First-principles data

We ran DFT-HSE06 on ordered Cs0.5Li1.5O (space group #164) and found that its calculated band gap E_g is 3.31 eV.

When PbTi2SnO6 (space group P4/mmm) is calculated with DFT-HSE06, the calculated band gap E_g is 2.30 eV.

We ran DFT-PBE on TiWO5 (space group #26) (-2% equibiaxial strain in (001)) and found that its calculated band gap E_g is 2.41 eV.

We ran B3LYP on ordered YSc2.5Ga0.5N4 (space group #123) and found that its calculated band gap E_g is 1.62 eV.